{"formula": "GeSn₂C₃", "sg": "P3m1, trigonal", "xc": "MACE-MPA-0 (machine-learned potential)", "formation energy from the elements [eV per atom]": 0.66}
{"formula": "cesium gold arsenide Cs₂AuAs", "sg": "Cmcm, orthorhombic", "case": "+1.5% biaxial strain in (001), no Poisson relaxation", "xc": "r2SCAN", "E_strain [meV atom⁻¹]": 2.377, "mean in-plane normal stress in the tension-positive convention [GPa]": 0.653}
{"formula": "magnesium platinum arsenide MgPtAs", "sg": "F4̄3m, cubic", "xc": "HSE03+SOC", "elastic stiffness constant C44 [GPa]": 29.84, "Poisson's ratio (Voigt–Reuss–Hill average)": 0.388, "speed of sound (longitudinal, polycrystalline) [km/s]": 4.067, "transverse elastic wave velocity in the polycrystal [km/s]": 1.740, "elastic-constant Debye temperature TD [K]": 221.4}
{"formula": "K₃Bi₃Te₂SSe₃", "sg": "Cm, monoclinic", "xc": "r2SCAN", "remark": "doubtful", "reciprocal of the direction-averaged inverse hole effective mass [m_0]": 0.815}
{"formula": "magnesium indium gallium sulfide MgInGa₄S₈", "sg": "F4̄3m, cubic", "xc": "r2SCAN", "lowest optical-branch frequency at the BZ center (negative for an imaginary mode) [cm-1]": 69.86}
{"formula": "Ru-Ir compound RuIr₇", "sg": "Fm3̄m, cubic", "xc": "TM", "formation energy from the elements [eV per atom]": -0.02}
{"formula": "magnesium indium gallium oxide Mg₂In₃GaO₈", "sg": "R3̄m, rhombohedral", "xc": "r2SCAN", "D_calc [g/cc]": 5.753, "average nearest-neighbor distance [angstrom]": 2.043, "cell length a [angstrom]": 6.253, "lattice parameter c [angstrom]": 15.11, "average of the 4 shortest interatomic distances from the Mg site [angstrom]": 2.024}
{"formula": "TaCu2", "sg": "P6/mmm", "xc": "PBEsol", "average volume per atom [Å³/atom]": 13.3}
{"formula": "Cr-Ir compound CrIr₅", "sg": "Cmmm, orthorhombic", "xc": "r²SCAN+rVV10", "total magnetic moment per atom [μ_B/atom]": 0.19}
{"formula": "strontium silver gallium germanide SrAg₂GaGe", "sg": "I4mm, tetragonal", "xc": "PBEsol", "elastic stiffness constant C33 [GPa]": 108.0, "elastic stiffness constant C44 [GPa]": 30.79, "Drude ħω_p (rms average over x, y and z) [eV]": 5.480, "intraband plasma frequency ωp (E ∥ ab) [eV]": 4.749, "Drude plasma energy ħω_p along the c axis [eV]": 6.707, "directionally averaged resistivity–mean free path product [10⁻¹⁶ Ω m²]": 13.76}
{"formula": "In-Hf-Ti compound InHf₂Ti", "sg": "P4/mmm, tetragonal", "xc": "mBEEF", "DOS within ~0.2 eV of EF [states/eV per atom]": 0.947, "Fermi velocity averaged over the Fermi surface [10⁵ m/s]": 3.017}
{"formula": "Ag₂Au₂SnPbO₄", "sg": "C2, monoclinic", "case": "(001)-plane biaxial strain: -1%", "xc": "PET-MAD-S 1.6 (machine-learned potential)", "average volume per atom [Å³/atom]": 17.1}
{"formula": "Cu2TlAlSeS3", "sg": "P1", "xc": "r2SCAN", "average volume per atom [Å³/atom]": 21.0}
{"formula": "hafnium tin oxide HfSnO₄", "sg": "Cmmm, orthorhombic", "case": "pressure: 7.5 GPa", "xc": "PBEsol", "calculated direct band gap [eV]": 2.556}
{"formula": "SnGePAs", "sg": "R3m, rhombohedral", "xc": "LDA", "DOS within ~0.2 eV of EF [states/eV per atom]": 0.370, "Fermi velocity averaged over the Fermi surface [10⁵ m/s]": 7.636}
{"formula": "NbCrCo", "sg": "Imma", "xc": "r2SCAN", "longest Cr bond length in the first coordination shell [angstrom]": 2.403}